Simulation summary

compound  space group  system  measured  method  result
AuAl  Pm-3m, cubic  -  AuAl (phase not stated): formation enthalpy = -18.5 kcal/mol, or -0.401 eV/atom (298 K)  LDA  E_form -0.3 eV/atom
YAlGe  I41md  on the lattice of LaAlGe  -  PBE  average nearest-neighbor distance 2.755 Å; mean bond length between the Y site and its 12 nearest neighbours 3.320 Å
half-Heusler MnPdSb  F-43m, cubic  AFM stacking of FM (001) layers  -  PBE  ρ 7.753 g/cm3; average nearest-neighbor distance 2.701 Å
Sc2InGaO6  R3, rhombohedral  -  -  HSE06  calculated min. direct gap 5.120 eV